First-principles data

Compound, Space group, Case, Functional, Remark, Result
β-Si3N4(0001) with 6.0 NH2 and 6.0 NH per nm², -, "reaction N-H* + Zr(OMe)4 → N-Zr(OMe)3* + MeOH (first ligand exchange), 1.50 nm² cell", HSE06-D3(BJ)//r2SCAN+rVV10, -, "calculated gap of the thin slab with its surface states (before the step) 4.14 eV; highest occupied level of the slab (before the step, relative to vacuum) -4.87 eV; lowest unoccupied level of the slab (before the step, relative to vacuum) -0.73 eV; calculated gap of the thin slab with its surface states (at the transition state) 4.11 eV; calculated gap of the thin slab with its surface states (after the step, with any gaseous product gone) 4.00 eV; highest occupied level of the slab (after the step, with any gaseous product gone, relative to vacuum) -4.78 eV"
"initially bare α-MoO3(010), after adsorbing 5.4 HCl per nm²", -, "removal of one surface atom as H2O(g), 1.29 nm² cell", RPBE//r2SCAN+rVV10, "not checked against measurements; a rebuilt layer, which a real surface needn't reach; an upper bound; the slab may be too thin", "removal energy (at the easiest site found, with any ligands taken from the surface) 3.35 eV"
Hf(HN(CH3)2)(N(CH3)2)Cp(NH) adsorbed on Hf/N-terminated HfN(100), -, -, r2SCAN+rVV10//rev-vdW-DF2, "the same calculation in rev-vdW-DF2 missed its lab check; some starts fell apart, so it may be short-lived", "formation energy (against Hf(s), CH4(g), NH3(g) and H2(g)) 5.03 eV"
nitrogen vacancy near the HfO2/GaN(0001) interface, -, "GaN (000-1) N-face against HfO2, interface 2, 0.9 Å into GaN, site bonded to 3 Ga + 1 Hf", HISS, one site in one model; a metastable level in HSE06; the defect moves or rebonds away from this site; includes a wider rearrangement of the stack; the same calculation in HSE06 missed its lab check, transition level above valence band of GaN (+3/+2) 3.48 eV; transition level above valence band of GaN (+2/+1) 3.44 eV
PbTe, Fm-3m, "cleavage along the (111) plane, complementary Te- and Pb-terminated surfaces, initial interplanar distance 1.89 Å at the cleavage plane", r2SCAN+rVV10 on r2SCAN geometries, not checked against measurements, "peak traction (in rigid separation, estimated at r2SCAN's peak opening) 10.6 GPa"
YAG (Y3Al5O12), -, Ar in an interstitial position, r2SCAN, -, Bader charge of the Ar atom (defect charge 0) -0.09 e
amorphous indium gallium zinc oxide with an atomic ratio of In:Ga:Zn = 2:3:1, -, "O atom (neighbours Zn at 1.98 Å (which has 4 O), In at 2.11 Å (5 O), In at 2.11 Å (6 O)), defect-free, melt-quenched sample 8, broadened by 1 eV, energy scale aligned to the experimental peak of ZnO", r2SCAN with a full core hole, such values missed their lab check; a learned potential made the glass, peak energy of the O K-edge absorption (5th of 5 peaks) 544.0 eV
B/ZrSi2(021) (Si-terminated surface), -, "b > a > c, B at 1.6 atoms nm⁻², global-minimum site", BEEF-vdW on rescaled rev-vdW-DF2 geometries, the same calculation in rev-vdW-DF2 missed its lab check on pure metals, "adsorption energy (B taken from gaseous BH3 minus 3/2 H2, negative if exothermic) -0.59 eV"
Cu, Fm-3m, "Co_Cu + N_i defect complex, 108-atom host supercell", RPBE on rescaled r2SCAN geometries, "not checked against measurements; the functionals find different magnetic states; only an order of magnitude, with no vibrational entropy", "log10 of the equilibrium pairing constant (the pairs' concentration over the product of the lone atoms', all per host atom, in dilute solution at 100 °C) 9.6; log10 of the equilibrium pairing constant (the pairs' concentration over the product of the lone atoms', all per host atom, in dilute solution at 400 °C) 5.7"
a-InGaZnO4 (cooling rate 3 K/ps), -, "O atom (neighbours Ga at 1.82 Å (which has 4 O), Zn at 1.92 Å (4 O), In at 2.10 Å (4 O); 2.59 Å from the defect) at an O vacancy with one H 2.1 Å away (charge -1; as H on metal; the missing O was bonded to 2 In, 1 Ga and 1 Zn; the metals nearest to the vacant site are In at 1.3 Å, In at 2.1 Å, Ga at 2.3 Å, Zn at 2.7 Å and Ga at 3.4 Å)", r2SCAN ΔSCF, "not checked against measurements; a learned potential made the glass; metals trap two of the electrons, and in HSE06 such forms are almost never as stable as charge +1; without the cell's charged background, about 0.2 eV higher per unit of positive charge", core-level O 1s binding-energy shift (relative to its element's mean in the defect-free film) -0.33 eV
alpha-quartz SiO2, P3221, "Tc on Si's site, charge +1, spin 1, about C2 symmetry, nucleus: Tc with 4 O at 1.80 Å, part of the defect and with the most spin", DD-PBE0 on HSE06 geometries, "transition-metal guests' couplings missed their lab check; the orbital term is left out, and may be large", axial ⁹⁹Tc hyperfine coupling b (A∥ = a + 2b) -8.15 MHz
amorphous ternary oxide containing indium and zinc in a mole ratio of 1 to 2, -, "In atom (neighbours O at 2.11, 2.15, 2.21 and 2.32 Å; H at 1.80 Å; nearest metal Zn at 3.01 Å; 1.8 Å from the defect) at an O vacancy holding two H (charge 0; as two H on metals; the missing O was bonded to 1 In and 3 Zn; nearest metals Zn at 1.9 Å, Zn at 2.0 Å, In at 2.1 Å, Zn at 2.7 Å and Zn at 2.9 Å)", r2SCAN ΔSCF, not checked against measurements; a learned potential made the glass, core-level In 3d binding-energy shift (relative to its element's mean in the defect-free film) 0.20 eV
AlN, -, "complex formed by Hf on the Al site and Ca on the Al site, charge -1, spin 1/2, about C1 symmetry, nucleus: Ca with 4 N at 2.19 to 2.24 Å, part of the defect, 3.11 Å from the atom with the most spin", PBEsol on HSE06 geometries, the isotropic part lacks core polarization, isotropic ⁴³Ca hyperfine coupling a -1.49 MHz; axial ⁴³Ca hyperfine coupling b (A∥ = a + 2b) -0.87 MHz
amorphous In-Zn oxide (In:Zn = 1:5), -, "O atom (bonded to 4 Zn; 3.16 Å from the defect) at an O vacancy (charge +2; the missing O was bonded to 1 In and 3 Zn; nearest metals Zn at 1.7 Å, Zn at 1.9 Å, Zn at 2.5 Å, In at 2.7 Å and Zn at 3.3 Å)", HSE06 on r2SCAN geometries, "such values missed their lab check; a learned potential made the glass; includes a lasting rearrangement of the glass; the sign means little, as η is near 1", quadrupole coupling C_Q of ¹⁷O 3.13 MHz
TiSi, Pnma, "Rh migration by the vacancy mechanism, on Ti's site, paired with a vacancy of Ti, axes b < c < a", r2SCAN, -, Bader charge of Rh (in the lowest state) -0.68 e; magnetic moment of Rh (in the lowest state) 0 μB; relaxation volume (in the lowest state) -5.0 Å³; shortest Rh-Si distance (in the lowest state) 2.46 Å
AlAs (F-43m) with O on 6.25% of the As sites (1.4×10²¹ cm⁻³), -, "periodic array of neutral dopants, at the undoped r2SCAN lattice, site symmetry 3m, no spin-orbit coupling", r2SCAN, not checked against measurements, magnetic moment per dopant 1 μB; magnetic moment on O 0.06 μB; magnetic moment on O's neighbors 0.17 μB
borophosphosilicate glass with three B and two P to 14 Si (modelled as Si28B6P4O75), -, "reaction B-O + H2S → B-SH + H-O of one molecule with one B-O bond, at one 1.38 Å bond picked as typical, with the attacked B bonded to 3 O, and the leaving O to 1 B and 1 P at an angle of 142° to the bond, with the molecule beside it, before it reacts", r2SCAN+rVV10, the glass is a bond-switching model, distance from the attacked B to the leaving O 1.38 Å; distance from the attacked B to the molecule's S 4.41 Å; distance from the molecule's S to the transferred H 1.34 Å; distance from the leaving O to the transferred H 5.05 Å
V_O near the a-SiO2/β-Ga2O3(-201) interface, -, "distance to interface 2 = 4.2 Å, in a-SiO2, Si coordination number 2", r2SCAN, one site in one model; the same calculation in HSE06 missed its lab check, effective correlation energy U (charge +1) 0.37 eV
amorphous ternary oxide containing gallium and zinc in a mole ratio of 1 to 5, -, "Zn atom (bonded to 4 O; 3.71 Å from the defect) at an O vacancy (charge 0; the missing O was bonded to 1 Ga and 3 Zn; nearest metals Zn at 1.5 Å, Zn at 1.6 Å, Zn at 1.6 Å, Ga at 2.6 Å and Zn at 3.2 Å)", r2SCAN, such values missed their lab check; a learned potential made the glass, quadrupole coupling C_Q of ⁶⁷Zn -9.6 MHz; field-gradient asymmetry η 0.37
reaction Rh(acac)(cod)* → Rh(cod)* + acac* on Rh(111) precovered with 5.1 O per nm², -, "1.57 nm² cell, acac: acetylacetonate, cod: 1,5-cyclooctadiene", harmonic transition-state theory on optB88-vdW//rev-vdW-DF2, "the same calculation in rev-vdW-DF2 missed its lab check on clean surfaces' barriers; DFT didn't follow the whole path; may be too fast, as any rise to the separated fragments isn't counted", "log10 of the forward rate constant in s⁻¹ (200 °C) 11.4; log10 of the forward rate constant in s⁻¹ (300 °C) 12.0; log10 of the forward rate constant in s⁻¹ (400 °C) 12.4; log10 of the reaction probability per collision from the gas (300 °C, if the layer doesn't block it) 0.0"
the reaction Ir(EtCp)(cod)* → Ir(cyclo[CCH2CH2CHCHCH2CH2CH])(EtCp)* + H* on Ir(211) precovered with 7.7 CO per nm², -, "1.82 nm² cell, cod: 1,5-cyclooctadiene", rev-vdW-DF2, "this method missed its lab check on clean surfaces' barriers; the barrier may be too high, as the path starts above the reactants' lowest state; the clean surface was searched harder than the layer; it binds differently on the clean surface", "energy of the transition state less that on the clean surface, both relative to the gas 4.04 eV"
monoclinic HfO2, -, "complex formed by Ta on the Hf site and Ca on the Hf site, charge -2, spin 1/2, about C1 symmetry, nucleus: O with 1 Ta at 2.04 Å and 2 Hf at 2.06 to 2.12 Å, 2.04 Å from the atom with the most spin", r2SCAN on HSE06 geometries, "the sign means little, as η is near 1", quadrupole coupling eQVzz/h of ¹⁷O -1.54 MHz
aqueous cleavage of the Si-O bond of Si(CF3)(OH)2-OSiH3 (a cluster model of a low-k film or a silane's monolayer) by water (helped by H3PO4), -, "extra explicit waters: 3, etchant: 1 M, mechanism: associative", r2SCAN-D4/SMD//B3LYP-D4, this method missed its lab check, "Gibbs energy of the third intermediate relative to the separated reactants (adduct, 25 °C) 41.3 kJ/mol; Gibbs energy of the fourth transition state relative to the separated reactants (Si-O breaks, 25 °C) 43.9 kJ/mol; Gibbs energy of the product complex relative to the separated reactants (25 °C) 18.0 kJ/mol"
dissociation of adsorbed Co(CO)3(NO) into adsorbed Co(CO)3 and NO on the Al/Co-terminated CoAl(110) surface bearing 4.4 CH3 per nm², -, 0.91 nm² surface supercell, harmonic transition-state theory on r2SCAN+rVV10//rev-vdW-DF2, "the same calculation in rev-vdW-DF2 missed its lab check on clean surfaces' barriers; the barrier may be too high, as the path starts above the reactants' lowest state; the saddle has no imaginary mode on a rigid slab; the energy of spin polarization is rev-vdW-DF2's; the layer rearranges into a higher form than its reference, and a lower one may exist; the slab's lower magnetic state isn't used; may be too fast, as any rise to the separated fragments isn't counted", "log10 of the reaction probability per collision from the gas (300 °C, if the layer doesn't block it) 0.0"